Crystal, Symmetry, Method, Result
C1 Fe2 Ge2 Zr2, No. 12, r²SCAN with spin–orbit coupling, "orbital moments (spins along [1 0 0.27], Fe) 0.063 μB"
As1 Hf1 Mn1, No. 62, r²SCAN with spin–orbit coupling, "orbital moments (spins along a, Hf) 0.014 μB; orbital moments (spins along a, Mn) 0.047 μB; orbital moments (spins along b, Mn) 0.047 μB"
Mg6 Mn1 Pt5, No. 71, r²SCAN with spin–orbit coupling, "orbital moments (spins along a, Mn) 0.014 μB; orbital moments (spins along b, Mn) 0.025 μB"
Co3 Sc2 V1, No. 194, r²SCAN with spin–orbit coupling, "orbital moments (spins along c, Co) 0.024 μB; orbital moments (spins along a, Co) 0.027 μB"